Within r2SCAN+rVV10, polar Pca2₁ HfO2 containing Eu on 12.5% of cation sites together with compensating O-site vacancies on 3.12% of O sites (unstressed, disorder represented by a single Hf28Eu4O62 quasirandom cell) is found to have an average polar anion displacement relative to the fluorite structure of 0.244 Å.